Calculated properties

Within SevenNet-l3i5 (machine-learned potential), the (110) face of GeSiO4 (#20) (15.0 Å film) is found to have a surface formation energy of 0.89 J/m2. The (010) face of SnSi2Ge3 (#44) (18.2 Å film, hydrogen-capped) was studied in HSEsol, where its calculated lowest direct bandgap equals 1.022 eV. PtRhCo4Ni2Al8 (I4/mmm) was studied in DFT (LDA) (remark: doubtful: it includes the strain energy of another functional's geometry), where its enthalpy of formation equals -0.75 eV per atom. Within DFT (PBEsol), the (010) surface of WPSb (Cmc21) (6.0 Å film) is found to have a surface formation energy of 1.16 J/m2. A neutral Te vacancy (site 3 of 5) in BiSb3SeTe5 (Cm) (30-atom cell, from the pure elements) was studied in DFT (LDA) (remark: doubtful: it includes the strain energy of another functional's geometry), where its energy of formation equals 1.44 eV. Mn2PtNi9 (#123) was studied in DFT (PBEsol) (remark: doubtful: it includes the strain energy of another functional's geometry), where its enthalpy of formation equals -0.05 eV per atom. MgO (magnesia) (#225) was studied in DFT (r2SCAN), where its calculated band-gap energy equals 5.36 eV. In the lab, it shows a band gap of 7.77 eV. Within DFT (LDA), a sheet of BiSbSTe2 (R3m) (2 layers) is found to have a calculated band-gap energy of 0.44 eV. Within r²SCAN+D3(BJ), the point defect Se_Te^0 in Hf2SSe2Te (#156) (24-atom cell) (remark: doubtful) is found to have an electronic DOS in a window of about ±0.4 eV centered on the Fermi energy of 0.089 states/eV per atom. Within MACE-MPA-0 (machine-learned potential), a neutral Ca vacancy in HgBa2Ca2Cu3O8 (P4/mmm) (32-atom cell, from the pure elements) is found to have an energy of formation of 7.06 eV. rhombohedral graphite (C) (R-3m) (under -0.75% of biaxial strain in the (0001) plane) was studied in r²SCAN+rVV10, where its calculated E_LUMO − E_HOMO equals 0.000 eV. The (110) face of ZnO (zinc(II) oxide) (#216) (9.7 Å film) was studied in DFT (r2SCAN) (remark: doubtful: it includes the strain energy of another functional's geometry), where its surface formation energy equals 1.17 J/m2.